Calculated properties

hexagonal Zr5Pb3Te (P63/mcm), neutral vacancy on the Zr sublattice (8-fold site), 36-atom supercell by r²SCAN -> density of states within about 0.4 eV of the Fermi energy 0.557 states/eV per atom
tetragonal ordered Sc0.5Ga0.25Al0.25N (I-4) by DD-RSH-CAM -> calculated widest gap in the density of states around EF 4.621 eV, calculated HOMO-LUMO gap 4.621 eV
tetragonal Fe4Co3Pd (I4/mmm), Ni substitutional on Co (next to 4 Co and 8 Fe), 1 out of 12 by HSE06 -> density of states within about 0.4 eV of the Fermi energy 0.318 states/eV per atom, spin polarization near EF -33.42 %, total magnetic moment per cell 72.78 Bohr magnetons, maximum spin magnetic moment on a single atom 3.341 Bohr magnetons
LiNbO3-type ZnSnO3 (R3c), Be substitutional on Sn, 1 out of 8 by r²SCAN+D3(BJ)-ATM -> total magnetic moment per cell 2 Bohr magnetons, maximum spin magnetic moment on a single atom 0.318 Bohr magnetons